GeAs4S8 (100) (space group F-43m, cubic), As2S4-terminated, with Ge beneath, from the bulk band edges | DFT (r2SCAN) | electron affinity 4.49 eV